Calculations on cubic AlZnSc2 (Fm-3m, cubic) with DFT (r2SCAN) yield an electron-phonon coupling constant λ of 0.204 and an electrons' mean free path at 300 K of 8.052 nm.